Simulation summary

- Ta2VB4 in Immm: PBEsol shear modulus 220 GPa, Young's modulus 530 GPa
- Cd4ZnTe5(210) surface in I-4: r2SCAN surface energy 0.28 J/m2